Relaxed structures from a DFT study of interstitial O near the interface of SiO2 on Si0.75Ge0.25(001) strained to Si

They can include metastable forms and reference structures, such as a clean host or a free molecule. Learned potentials proposed many of the starting structures, and made any amorphous part.

A periodic cell (Ge20H6O70Si113, charge -2), relaxed in r2SCAN:
209
Lattice="10.8886 0 0 0 10.8886 0 0.5327 0.1803 30.2467" pbc="T T T"
O 9.938 6.298 0.05
O 8.35 2.567 0.189
O 2.906 8.198 0.198
Si 1.74 7.085 0.564
Si 9.511 3.623 0.674
Si 4.456 4.145 0.691
Si 7.41 7.504 0.663
Si 9.169 9.151 0.747
Si 3.974 9.345 0.667
Si 1.338 1.302 0.762
Si 7.215 1.544 0.788
Si 8.866 5.784 1.237
Si 2.845 5.426 1.89
Si 0.154 8.219 1.908
Si 2.87 0.054 2.01
Si 5.599 8.21 1.974
Si 5.778 2.85 2.119
Si 8.296 10.856 2.117
Si 0.038 2.577 2.199
Si 9.705 6.775 3.238
Si 4.276 1.439 3.315
Si 1.515 4.051 3.311
Si 7.231 4.283 3.275
Si 4.249 6.753 3.294
Si 1.499 9.543 3.326
Si 6.879 9.54 3.427
Si 9.598 1.281 3.555
Si 2.9 2.752 4.706
Ge 0.115 5.403 4.697
Ge 5.625 5.37 4.687
Si 8.326 8.127 4.653
Si 2.89 8.16 4.651
Si 8.276 2.778 4.76
Ge 0.139 10.8 4.826
Ge 5.53 10.914 4.791
Ge 1.534 1.381 6.135
Si 4.226 4.08 6.133
Ge 1.529 6.806 6.093
Ge 6.96 6.81 6.115
Si 4.171 9.494 6.131
Ge 6.96 1.4 6.178
Si 9.669 4.042 6.153
Si 9.623 9.434 6.155
Si 0.14 2.719 7.536
Si 5.559 2.742 7.539
Si 2.878 5.431 7.51
Si 8.322 5.418 7.504
Si 11.017 8.129 7.512
Si 5.567 8.177 7.503
Si 2.857 10.862 7.523
Si 8.309 10.85 7.525
Si 9.652 1.35 8.89
Si 4.197 1.37 8.864
Si 1.53 4.056 8.877
Si 6.964 4.07 8.883
Si 4.213 6.818 8.882
Si 9.664 6.774 8.872
Si 1.488 9.496 8.87
Si 6.933 9.512 8.883
Si 8.307 8.143 10.213
Si 2.893 2.727 10.261
Si 8.312 2.727 10.273
Ge 5.58 5.426 10.271
Ge 11.016 5.386 10.26
Si 2.862 8.185 10.259
Ge 11.005 10.844 10.28
Ge 5.538 10.893 10.256
Si 9.604 9.46 11.636
Ge 1.54 1.357 11.668
Ge 6.901 1.402 11.691
Si 9.664 4.047 11.692
Si 4.229 4.058 11.683
Ge 1.522 6.779 11.663
Ge 6.981 6.815 11.687
Si 4.174 9.553 11.671
Si 11.046 2.704 13.04
Si 10.943 8.092 13.001
Si 5.561 8.222 12.99
Si 8.233 10.811 12.981
Si 2.919 5.42 13.061
Si 8.339 5.414 13.088
Si 2.865 10.891 13.125
Si 5.545 2.771 13.153
Si 9.614 1.277 14.248
Si 1.421 9.422 14.311
Si 1.559 4.046 14.402
Si 4.271 6.875 14.368
Si 6.883 9.516 14.422
Si 6.981 4.123 14.501
Si 9.647 6.788 14.492
Si 4.188 1.41 14.552
Si 10.898 10.74 15.587
Si 8.378 2.638 15.699
Si 2.804 8.147 15.697
Ge 11.093 5.4 15.812
Ge 5.772 5.731 15.843
Si 8.266 8.204 15.803
Si 3.028 2.963 15.939
Ge 5.583 10.909 15.9
O 1.069 0.867 16.323
Si 10.078 3.607 16.981
Si 4.209 4.593 17.079
Si 1.813 6.564 17.12
Si 3.956 9.605 17.085
Si 9.414 9.743 17.088
Si 7.301 1.153 17.152
O 2.321 2.616 17.444
Si 0.813 1.999 17.452
Ge 6.929 7.178 17.51
O 3.026 5.594 17.651
O 8.369 10.894 17.654
H 3.027 10.531 17.793
H 9.646 3.977 18.342
O 5.015 3.969 18.353
O 1.102 7.203 18.441
O 9.995 8.959 18.412
O 6.807 2.008 18.455
Si 5.324 8.565 18.615
O 0.33 1.225 18.789
Si 6.319 3.404 19.114
O 7.543 4.476 19.155
O 9.585 6.413 19.191
Si 10.629 7.667 19.17
Si 8.002 6.032 19.392
O 5.914 9.862 19.458
O 4.725 7.543 19.762
Si 10.928 1.241 20.376
O 5.849 3.114 20.615
O 9.334 1.185 20.719
O 11.032 8.137 20.662
O 0.683 2.599 20.936
O 4.643 0.805 21.031
O 7.745 6.338 20.978
Si 5.628 10.418 20.96
O 0.698 10.771 20.98
O 3.264 2.989 21.256
Si 4.542 7.675 21.375
Si 4.72 2.361 21.488
Si 10.921 9.435 21.624
O 7.035 10.898 21.561
O 1.586 4.967 21.664
O 3.022 7.268 21.737
Si 8.588 0.266 21.846
Si 1.792 3.352 21.837
O 4.915 9.207 21.779
O 9.34 9.72 21.859
O 5.511 6.679 22.18
Si 7.011 6.138 22.424
Si 2.325 6.076 22.59
O 6.984 4.58 22.88
O 5.222 2.548 23.012
O 0.766 9.155 23.02
O 8.729 0.991 23.267
O 1.55 2.816 23.332
O 3.47 5.26 23.382
O 7.683 7.022 23.596
O 1.316 6.696 23.673
Si 6.206 3.531 23.86
H 1.949 3.225 24.112
Si 0.641 8.062 24.21
O 9.994 7.748 24.495
Si 8.099 1.231 24.737
O 7.222 2.591 24.681
O 5.334 4.386 24.913
Si 3.899 5.129 24.938
Si 8.548 7.245 24.961
O 7.171 10.831 25.12
O 1.354 8.63 25.514
O 2.74 4.213 25.584
O 4.036 6.603 25.57
O 9.34 1.439 25.735
O 8.633 5.836 25.743
O 7.947 8.424 25.903
O 5.427 8.85 25.925
H 2.804 10.628 26.029
Si 6.855 9.601 26.148
O 0.734 2.747 26.384
Si 4.531 7.696 26.665
Si 2.135 9.48 26.653
Si 10.142 2.29 26.87
Si 1.941 3.705 26.932
O 9.256 3.616 27.153
Si 8.946 5.216 27.23
O 3.252 8.47 27.28
O 6.868 10.263 27.626
O 3.021 2.745 27.693
O 5.229 4.215 27.678
O 1.074 10.019 27.74
O 1.459 4.949 27.755
O 5.399 6.887 27.769
O 10.148 6.042 27.878
O 5.283 1.497 27.979
O 10.33 1.239 28.092
O 7.569 5.378 28.07
Si 4.506 2.889 28.299
Si 5.997 5.491 28.358
Si 6.086 0.287 28.722
Si 11.052 10.853 28.791
Si 11.343 5.655 29.004
O 1.791 6.606 29.41
O 9.955 9.855 29.436
H 7.587 7.676 29.465
O 5.069 10.215 29.531
O 11.016 4.128 29.643
O 7.144 0.949 29.728
O 4.486 3.146 29.896
O 1.082 0.442 30.02
O 5.753 5.428 29.963
H 2.448 2.518 30.159

A periodic cell (Ge20H6O70Si113, charge -2), relaxed in r2SCAN:
209
Lattice="10.8886 0 0 0 10.8886 0 0.5327 0.1803 30.2467" pbc="T T T"
O 2.746 8.379 0.003
O 8.404 2.776 0.205
Si 1.497 7.359 0.321
Si 3.922 9.394 0.597
Si 1.327 1.358 0.723
Si 7.346 1.616 0.739
Si 4.545 4.037 0.702
Si 9.159 9.16 0.746
Si 9.472 3.889 0.826
O 2.098 5.926 0.773
Si 7.476 7.429 0.771
Si 5.561 8.238 1.904
Si 0.104 8.28 1.949
Si 2.859 0.095 1.975
Si 2.985 5.234 1.983
Si 8.334 5.571 1.994
Si 5.816 2.74 2.106
Si 8.323 10.886 2.084
Si 0.068 2.676 2.156
Si 4.268 1.424 3.337
Si 4.241 6.807 3.271
Si 1.514 9.587 3.334
Si 1.549 4.026 3.393
Si 7.058 4.188 3.439
Si 9.751 6.839 3.362
Si 6.87 9.568 3.376
Si 9.637 1.335 3.502
Si 2.893 8.192 4.645
Si 8.328 8.213 4.669
Si 2.929 2.735 4.751
Si 8.35 2.786 4.796
Ge 0.163 5.42 4.761
Ge 5.56 5.471 4.76
Ge 0.144 10.853 4.821
Ge 5.535 10.902 4.791
Ge 1.563 6.853 6.133
Si 4.173 9.499 6.148
Ge 1.555 1.39 6.179
Ge 6.958 1.426 6.176
Si 4.218 4.093 6.172
Si 9.693 4.072 6.205
Ge 6.996 6.871 6.15
Si 9.624 9.497 6.169
Si 2.886 5.447 7.541
Si 8.325 5.431 7.526
Si 5.56 8.199 7.525
Si 11.005 8.166 7.511
Si 2.867 10.853 7.543
Si 8.311 10.884 7.535
Si 0.146 2.73 7.563
Si 5.562 2.763 7.55
Si 4.196 1.386 8.868
Si 9.647 1.379 8.903
Si 1.536 4.07 8.895
Si 6.972 4.081 8.892
Si 4.216 6.839 8.9
Si 9.66 6.808 8.874
Si 1.492 9.501 8.879
Si 6.937 9.537 8.887
Si 8.3 8.161 10.209
Si 2.888 2.732 10.265
Si 8.311 2.743 10.275
Ge 5.57 5.424 10.275
Ge 11.006 5.401 10.258
Si 2.856 8.191 10.26
Ge 10.989 10.842 10.277
Ge 5.531 10.905 10.261
Si 9.592 9.46 11.644
Ge 1.529 1.363 11.667
Ge 6.905 1.417 11.7
Si 4.219 4.055 11.69
Si 9.656 4.057 11.693
Ge 1.524 6.788 11.673
Ge 6.976 6.827 11.686
Si 4.158 9.562 11.671
Si 11.024 2.708 13.029
Si 10.924 8.092 12.994
Si 5.539 8.225 12.978
Si 8.226 10.803 12.976
Si 5.525 2.77 13.148
Si 2.907 5.406 13.057
Si 8.329 5.413 13.078
Si 2.851 10.886 13.116
Si 9.602 1.274 14.24
Si 1.409 9.418 14.298
Si 1.546 4.036 14.389
Si 4.253 6.874 14.353
Si 6.869 9.512 14.407
Si 4.169 1.412 14.535
Si 6.973 4.116 14.485
Si 9.632 6.789 14.48
Si 10.878 10.727 15.571
Si 8.364 2.631 15.687
Si 2.788 8.142 15.683
Ge 11.073 5.389 15.796
Ge 5.752 5.718 15.82
Si 8.252 8.202 15.785
Si 3.011 2.956 15.919
Ge 5.564 10.905 15.878
O 1.052 0.839 16.33
Si 10.065 3.595 16.97
Si 7.282 1.143 17.132
Si 4.189 4.586 17.059
Si 1.797 6.554 17.1
Si 3.938 9.605 17.069
Si 9.394 9.736 17.074
Si 0.804 1.992 17.436
O 2.312 2.605 17.434
Ge 6.908 7.167 17.479
O 3.01 5.587 17.642
O 8.35 10.886 17.65
H 3.017 10.519 17.801
O 4.991 3.962 18.343
H 9.639 3.954 18.337
O 6.786 1.992 18.447
O 1.089 7.195 18.429
O 9.975 8.956 18.412
Si 5.31 8.555 18.584
O 0.34 1.233 18.796
Si 6.298 3.393 19.088
Si 10.612 7.655 19.144
O 7.524 4.463 19.15
O 9.57 6.4 19.173
Si 7.982 6.024 19.346
O 5.914 9.834 19.459
O 4.689 7.541 19.736
Si 10.914 1.221 20.367
O 5.827 3.103 20.598
O 9.316 1.151 20.701
O 11.016 8.109 20.651
O 7.729 6.34 20.942
O 4.636 0.78 21.033
O 0.647 2.567 20.986
Si 5.619 10.391 20.951
O 0.681 10.749 20.98
O 3.245 2.956 21.268
Si 4.519 7.661 21.341
Si 4.713 2.339 21.47
Si 10.906 9.406 21.604
O 7.018 10.874 21.581
O 1.575 4.941 21.683
O 3.001 7.256 21.73
Si 8.578 0.235 21.826
Si 1.776 3.322 21.846
O 4.904 9.182 21.777
O 9.326 9.688 21.859
O 5.477 6.642 22.14
Si 6.986 6.127 22.367
Si 2.322 6.06 22.581
O 6.99 4.574 22.854
O 5.225 2.535 22.998
O 0.749 9.126 23.011
O 8.746 0.964 23.251
O 1.555 2.811 23.362
O 3.48 5.253 23.374
O 7.63 7.029 23.553
O 1.339 6.676 23.699
Si 6.22 3.517 23.824
H 1.998 3.247 24.097
Si 0.62 8.034 24.192
O 9.975 7.678 24.45
Si 8.121 1.226 24.71
O 7.242 2.585 24.656
O 5.358 4.367 24.899
Si 3.946 5.143 24.911
Si 8.512 7.222 24.898
O 7.21 10.828 25.137
O 1.27 8.607 25.535
O 2.773 4.255 25.596
O 4.103 6.61 25.555
O 9.374 1.46 25.706
O 8.573 5.79 25.665
O 7.95 8.39 25.881
O 5.446 8.879 25.984
H 2.789 10.58 25.96
Si 6.899 9.598 26.162
O 0.741 2.814 26.43
Si 2.107 9.464 26.625
Si 4.544 7.706 26.671
Si 10.145 2.288 26.862
Si 2.027 3.671 26.912
Si 8.885 5.198 27.148
O 9.262 3.619 27.163
O 3.221 8.439 27.244
O 6.967 10.253 27.644
O 3.082 2.699 27.655
O 5.23 4.223 27.664
O 10.127 6.064 27.73
O 1.101 10.061 27.736
O 1.627 4.926 27.837
O 5.363 6.891 27.814
O 5.376 1.501 27.904
O 7.557 5.401 28.031
O 10.339 1.254 28.09
Si 4.571 2.859 28.274
Si 5.986 5.49 28.367
Si 6.187 0.325 28.704
Si 11.393 5.728 28.697
Si 11.047 10.85 28.796
O 1.151 7.114 29.231
O 9.955 9.825 29.408
O 5.144 10.294 29.525
O 7.255 1.071 29.647
H 7.757 7.326 29.582
O 10.857 4.72 29.829
O 4.536 3.076 29.871
H 2.396 2.515 30.017
O 5.785 5.366 29.968
O 1.03 0.447 30.053

A periodic cell (Ge20H6O70Si113, charge -2), relaxed in r2SCAN:
209
Lattice="10.8886 0 0 0 10.8886 0 0.5327 0.1803 30.2467" pbc="T T T"
O 2.937 8.153 0.12
O 8.378 2.599 0.19
Si 1.79 7.034 0.51
Si 9.515 3.673 0.724
Si 4.449 4.103 0.689
O 10.112 6.35 0.709
Si 7.367 7.429 0.706
Si 9.066 9.128 0.701
Si 3.957 9.32 0.679
Si 1.311 1.207 0.765
Si 7.25 1.549 0.772
Si 8.728 5.7 1.57
Si 10.776 7.776 1.594
Si 2.867 5.408 1.89
Si 5.576 8.197 1.99
Si 5.743 2.78 2.1
Si 2.792 10.838 2.053
Si 8.295 10.843 2.108
Si 0.062 2.569 2.186
Si 1.336 9.362 3.201
Si 4.218 1.388 3.295
Si 1.502 4.062 3.31
Si 7.156 4.247 3.251
Si 4.222 6.763 3.314
Si 9.634 6.823 3.441
Si 6.86 9.548 3.433
Si 9.617 1.264 3.541
Si 2.828 8.18 4.62
Si 2.884 2.744 4.697
Si 8.282 2.774 4.731
Ge 0.122 5.402 4.747
Ge 5.606 5.382 4.693
Si 8.275 8.196 4.768
Ge 0.155 10.743 4.778
Ge 5.497 10.912 4.791
Ge 1.507 1.361 6.112
Si 4.211 4.074 6.129
Ge 1.538 6.82 6.115
Si 4.136 9.479 6.12
Ge 6.943 1.411 6.158
Si 9.653 4.033 6.161
Ge 6.921 6.811 6.155
Si 9.623 9.489 6.2
Si 5.55 2.746 7.536
Si 11.017 2.705 7.534
Si 2.874 5.43 7.521
Si 8.31 5.417 7.514
Si 11.006 8.138 7.524
Si 5.527 8.182 7.522
Si 2.842 10.864 7.514
Si 8.292 10.887 7.545
Si 4.185 1.37 8.857
Si 9.639 1.367 8.913
Si 1.516 4.052 8.873
Si 6.951 4.073 8.891
Si 4.194 6.819 8.905
Si 9.653 6.779 8.878
Si 1.48 9.504 8.878
Si 6.916 9.52 8.882
Si 8.297 8.151 10.214
Si 2.884 2.729 10.259
Si 8.302 2.743 10.29
Ge 5.573 5.43 10.282
Ge 11.009 5.389 10.261
Si 2.847 8.192 10.273
Ge 10.995 10.85 10.288
Ge 5.525 10.899 10.258
Si 9.596 9.464 11.641
Ge 1.535 1.362 11.673
Ge 6.89 1.406 11.696
Si 4.219 4.059 11.687
Si 9.659 4.06 11.703
Ge 1.511 6.782 11.67
Ge 6.977 6.823 11.692
Si 4.167 9.56 11.679
Si 11.044 2.713 13.045
Si 10.937 8.098 13.007
Si 5.559 8.231 12.995
Si 8.225 10.816 12.983
Si 2.915 5.425 13.066
Si 8.337 5.427 13.097
Si 2.861 10.899 13.133
Si 5.536 2.775 13.159
Si 9.611 1.282 14.246
Si 1.421 9.426 14.316
Si 1.559 4.053 14.41
Si 4.271 6.882 14.372
Si 6.88 9.524 14.43
Si 6.978 4.13 14.502
Si 9.647 6.798 14.501
Si 4.184 1.415 14.564
Si 10.899 10.749 15.584
Si 8.377 2.646 15.696
Si 2.808 8.154 15.703
Ge 11.095 5.412 15.818
Ge 5.774 5.738 15.847
Si 8.273 8.217 15.808
Si 3.029 2.972 15.95
Ge 5.581 10.915 15.913
O 1.073 0.881 16.312
Si 10.075 3.619 16.977
Si 4.214 4.602 17.088
Si 1.82 6.571 17.125
Si 3.96 9.604 17.104
Si 9.42 9.757 17.092
Si 7.305 1.163 17.153
Si 0.807 2.01 17.442
O 2.317 2.624 17.455
Ge 6.943 7.185 17.512
O 3.033 5.603 17.664
O 8.373 10.906 17.662
H 3.03 10.525 17.817
H 9.646 3.98 18.342
O 5.027 3.985 18.363
O 1.114 7.218 18.446
O 10.002 8.975 18.419
O 6.822 2.024 18.459
Si 5.348 8.57 18.626
O 11.192 1.224 18.768
Si 6.335 3.42 19.115
O 7.558 4.493 19.172
O 9.602 6.431 19.211
Si 10.644 7.686 19.173
Si 8.017 6.049 19.401
O 5.934 9.875 19.465
O 4.788 7.543 19.792
Si 10.927 1.272 20.356
O 5.867 3.122 20.618
O 9.342 1.221 20.741
O 11.061 8.168 20.661
O 0.685 2.648 20.872
O 4.651 0.817 21.028
O 7.764 6.354 20.993
Si 5.647 10.438 20.962
O 0.712 10.814 20.974
O 3.272 3.013 21.208
Si 4.59 7.693 21.399
Si 4.721 2.377 21.469
O 1.604 5.005 21.632
Si 10.949 9.47 21.613
O 7.05 10.928 21.568
O 3.063 7.296 21.743
Si 1.798 3.384 21.778
O 4.949 9.229 21.796
Si 8.605 0.283 21.855
O 9.365 9.742 21.854
O 5.554 6.712 22.237
Si 7.049 6.133 22.441
Si 2.34 6.105 22.57
O 7.009 4.562 22.86
O 5.193 2.574 23.004
O 0.81 9.201 23.005
O 8.742 0.977 23.295
O 1.546 2.833 23.268
O 3.48 5.277 23.358
O 7.752 6.956 23.642
O 1.329 6.728 23.655
Si 6.211 3.53 23.838
H 1.999 3.212 24.032
Si 0.683 8.11 24.194
O 10.029 7.835 24.492
Si 8.073 1.209 24.747
O 7.196 2.57 24.671
O 5.372 4.423 24.889
Si 3.916 5.116 24.904
Si 8.62 7.259 24.986
O 7.151 10.805 25.123
O 2.787 4.114 25.492
O 1.41 8.662 25.499
O 3.985 6.562 25.601
O 9.282 1.436 25.78
O 8.83 5.888 25.819
O 7.958 8.409 25.918
O 5.431 8.798 25.92
H 2.825 10.65 26.134
Si 6.849 9.572 26.155
O 0.764 2.623 26.293
Si 4.527 7.66 26.675
Si 2.148 9.475 26.695
Si 1.986 3.562 26.802
Si 10.168 2.252 26.865
O 9.402 3.648 27.184
Si 9.012 5.224 27.3
O 3.26 8.445 27.301
O 3.048 2.673 27.633
O 1.453 4.83 27.589
O 6.857 10.225 27.632
O 5.239 4.173 27.66
O 5.403 6.839 27.762
O 1.058 9.961 27.78
O 5.304 1.47 27.987
O 7.579 5.335 28.029
O 10.377 1.23 28.097
O 10.149 6.049 28.115
Si 4.515 2.852 28.292
Si 6.008 5.445 28.349
Si 6.112 0.268 28.741
Si 11.003 10.796 28.812
Si 0.625 5.492 28.855
O 1.782 6.524 29.349
O 9.836 9.826 29.369
H 7.537 7.472 29.517
O 5.097 10.224 29.573
O 7.201 0.962 29.689
O 11.073 4.182 29.71
O 4.412 3.146 29.873
O 5.774 5.362 29.949
O 0.961 0.333 30.106
H 2.416 2.327 30.051

A periodic cell (Ge20H6O70Si113, charge +1, net moment 1 μB), relaxed in r2SCAN:
209
Lattice="10.8886 0 0 0 10.8886 0 0.5327 0.1803 30.2467" pbc="T T T"
O 2.727 8.363 0.018
O 8.391 2.759 0.223
Si 1.473 7.342 0.29
Si 3.908 9.385 0.562
Si 1.288 1.322 0.688
Si 7.321 1.597 0.708
Si 4.516 4.02 0.663
Si 7.444 7.399 0.734
Si 9.125 9.143 0.719
Si 9.466 3.88 0.795
O 2.064 5.921 0.79
Si 5.548 8.219 1.89
Si 0.079 8.269 1.921
Si 2.838 0.084 1.956
Si 2.967 5.22 1.967
Si 8.313 5.561 1.977
Si 0.064 2.667 2.142
Si 5.79 2.726 2.079
Si 8.302 10.873 2.067
Si 4.255 1.402 3.318
Si 4.229 6.786 3.256
Si 9.739 6.823 3.339
Si 1.486 9.576 3.306
Si 1.534 4.012 3.386
Si 7.032 4.169 3.41
Si 6.852 9.556 3.359
Si 9.629 1.317 3.472
Si 2.876 8.183 4.64
Si 8.318 8.197 4.68
Si 2.916 2.719 4.757
Si 8.34 2.771 4.789
Ge 0.164 5.422 4.753
Ge 5.554 5.463 4.753
Ge 0.138 10.843 4.809
Ge 5.533 10.901 4.785
Ge 1.553 6.843 6.12
Ge 6.978 6.849 6.134
Si 4.171 9.498 6.127
Ge 1.537 1.368 6.164
Ge 6.95 1.412 6.163
Si 4.216 4.086 6.159
Si 9.694 4.071 6.177
Si 9.625 9.495 6.16
Si 8.328 5.436 7.527
Si 2.886 5.454 7.545
Si 5.563 8.196 7.526
Si 11.018 8.166 7.522
Si 2.866 10.856 7.55
Si 8.312 10.892 7.544
Si 0.153 2.729 7.565
Si 5.572 2.762 7.555
Si 4.203 1.384 8.867
Si 9.657 1.374 8.913
Si 1.537 4.074 8.895
Si 6.972 4.087 8.899
Si 4.225 6.833 8.907
Si 9.672 6.802 8.877
Si 1.493 9.506 8.893
Si 6.934 9.54 8.887
Si 8.309 8.166 10.227
Si 2.902 2.741 10.282
Si 8.318 2.748 10.303
Ge 5.592 5.441 10.3
Ge 11.023 5.411 10.279
Si 2.865 8.193 10.291
Ge 5.542 10.913 10.277
Ge 11.013 10.862 10.304
Si 9.611 9.475 11.649
Ge 1.549 1.373 11.683
Ge 6.905 1.419 11.708
Si 4.237 4.071 11.699
Si 9.673 4.068 11.707
Ge 1.529 6.789 11.687
Ge 6.992 6.834 11.702
Si 4.18 9.569 11.684
Si 10.947 8.104 13.023
Si 5.569 8.237 13.011
Si 8.238 10.825 12.997
Si 11.053 2.72 13.062
Si 2.926 5.428 13.087
Si 8.35 5.432 13.111
Si 2.872 10.906 13.146
Si 5.553 2.787 13.176
Si 9.617 1.291 14.26
Si 1.431 9.434 14.322
Si 1.567 4.054 14.423
Si 4.279 6.886 14.383
Si 6.895 9.529 14.437
Si 6.992 4.138 14.518
Si 9.658 6.799 14.516
Si 4.197 1.423 14.565
Si 10.906 10.752 15.601
Si 8.392 2.653 15.72
Si 2.813 8.16 15.71
Ge 11.102 5.407 15.838
Si 8.277 8.217 15.823
Ge 5.78 5.744 15.858
Ge 5.594 10.923 15.909
Si 3.038 2.971 15.964
O 1.078 0.898 16.303
Si 10.092 3.613 17.009
Si 4.218 4.603 17.099
Si 1.823 6.579 17.14
Si 3.962 9.628 17.087
Si 9.428 9.754 17.115
Si 7.309 1.163 17.167
Si 0.826 1.997 17.471
O 2.333 2.617 17.459
Ge 6.936 7.185 17.516
O 3.037 5.608 17.656
O 8.379 10.905 17.659
H 3.029 10.557 17.781
O 5.025 3.979 18.362
H 9.655 3.986 18.365
O 10.006 8.969 18.432
O 6.806 2.011 18.462
O 1.113 7.221 18.452
Si 5.324 8.578 18.615
O 0.343 1.189 18.784
Si 6.325 3.407 19.127
O 7.553 4.476 19.148
O 9.595 6.417 19.179
Si 10.637 7.671 19.187
Si 8.016 6.027 19.384
O 5.924 9.863 19.459
O 4.694 7.554 19.734
Si 10.931 1.221 20.374
O 5.852 3.114 20.624
O 9.334 1.163 20.703
O 11.035 8.126 20.683
O 0.676 2.591 20.915
O 4.643 0.798 21.031
O 7.747 6.343 20.962
Si 5.628 10.412 20.965
O 0.701 10.761 21.002
O 3.263 2.984 21.252
Si 4.522 7.671 21.35
Si 4.718 2.353 21.485
Si 10.92 9.427 21.642
O 7.032 10.893 21.575
O 1.581 4.961 21.659
O 3.004 7.272 21.727
Si 8.589 0.253 21.835
Si 1.784 3.343 21.814
O 4.919 9.191 21.773
O 9.338 9.707 21.87
O 5.481 6.641 22.126
Si 6.984 6.127 22.385
Si 2.323 6.071 22.574
O 6.988 4.576 22.869
O 5.218 2.542 23.015
O 0.747 9.141 23.052
O 8.744 0.987 23.257
O 1.536 2.81 23.317
O 3.481 5.259 23.364
O 7.617 7.039 23.563
O 1.345 6.679 23.698
Si 6.215 3.522 23.841
H 1.984 3.224 24.061
Si 0.615 8.023 24.209
O 9.973 7.649 24.462
Si 8.102 1.224 24.712
O 7.23 2.587 24.68
O 5.351 4.377 24.912
Si 3.932 5.139 24.901
Si 8.505 7.215 24.903
O 7.189 10.819 25.121
O 2.76 4.236 25.577
O 4.066 6.598 25.572
O 1.25 8.577 25.572
O 9.341 1.43 25.733
O 8.539 5.778 25.673
O 7.949 8.384 25.89
O 5.436 8.863 25.972
H 2.753 10.582 25.967
Si 6.887 9.585 26.136
O 0.717 2.791 26.417
Si 2.095 9.453 26.632
Si 4.528 7.701 26.664
Si 10.124 2.273 26.86
Si 2.003 3.654 26.879
Si 8.854 5.18 27.143
O 9.251 3.606 27.184
O 3.223 8.45 27.265
O 6.949 10.24 27.63
O 3.047 2.686 27.651
O 5.199 4.215 27.67
O 10.086 6.057 27.745
O 1.6 4.907 27.815
O 5.349 6.89 27.82
O 1.101 10.04 27.773
O 5.352 1.495 27.901
O 10.333 1.251 28.111
O 7.537 5.376 28.053
Si 4.536 2.849 28.252
Si 5.962 5.484 28.351
Si 6.171 0.315 28.668
Si 11.373 5.713 28.661
Si 11.015 10.828 28.786
O 1.134 7.096 29.217
O 9.909 9.798 29.397
H 7.726 7.298 29.55
O 5.136 10.29 29.523
O 7.237 1.051 29.636
O 10.861 4.717 29.832
O 4.489 3.057 29.864
H 2.353 2.45 29.956
O 5.753 5.361 29.967
O 0.948 0.39 30.108
